Calculated properties

Q: What does DFT-PBEsol give for V substituting for Mo at a ⟨100⟩ edge dislocation in cubic Mo (Im-3m) (b = ⟨100⟩, line direction ⟨011⟩, slip plane (011), defect spacing of 8.9 Å along the line)?
A: The d_NN(V) in the bulk is 2.69 angstrom and the Löwdin partial charge of V in bulk material is 0.31 e.

Q: What does DFT-r2SCAN give for V on Si's site at the perfect screw dislocation in SiC (F-43m) (Burgers vector 1/2⟨110⟩, line along ⟨110⟩, core structure: glide set, reconstructed with a double period, one defect per 12.3 Å of line)?
A: The nearest-neighbor distance of V in bulk, q = +1 is 1.92 angstrom and the Löwdin partial charge of V in the bulk for the +1 charge state is 1.18 e.